Simulation summary

At the r2SCAN meta-GGA level, CuPdMg in Cm shows a width of hyperbolic range of 0.00 eV and a mean interband ε2 from 800 to 2500 nm of 30.